First-principles data

CsRhCdH6 (#149) was studied in r²SCAN, where its energy separation ΔE to the next valence band equals 0.00 eV. Within r2SCAN+U, BaFe2O4 (Cmc21) is found to have a Bader volume averaged over Ba sites of 24.7 Å³, a Bader volume averaged over Fe sites of 9.8 Å³ and a Bader volume averaged over O sites of 16.2 Å³.